Compound  Theory  Remark  log10 of the forward rate constant in s⁻¹ at 200 °C  log10 of the forward rate constant in s⁻¹ at 300 °C  log10 of the forward rate constant in s⁻¹ at 400 °C
reaction Rh(cyclo[CH2CHCHCHCHCH])(EtCp)* → Rh(EtCp)* + cyclo[CH2CHCHCHCHCH]* on Rh(111)  harmonic transition-state theory on r2SCAN+rVV10//rev-vdW-DF2  the same calculation in rev-vdW-DF2 missed its lab check on barriers; an adsorbate's ring lies on the surface, and has nearly left its metal; an earlier saddle may be higher; the slab's lower magnetic state isn't used  5.5  6.8  7.7